Mg₂In₂Te₅ in P3̄m1 / DD-r2SCANH with spin-orbit coupling / computed energy band gap 1.2 eV
Ho2Sn2O7 in Fd-3m / r2SCANh (remark: 4f levels left out) / computed energy band gap 4.5 eV
Th₃Te₄ in Cmmm / r2SCAN / computed energy band gap 0.0 eV
ZnMnCr₄S₈ in F4̄3m / HSE06 / computed energy band gap 1.9 eV
Mg₂CdSeS₂ in Cmc2₁ / HSE06 / computed energy band gap 3.5 eV
monazite-type SrSeO₄ / HSE06 / computed energy band gap 6.0 eV
Cu2BeGeTe4 in I-4 / r2SCANh / computed energy band gap 0.7 eV
ThP₂S₆ in P4₂/m / HSE06 / computed energy band gap 3.5 eV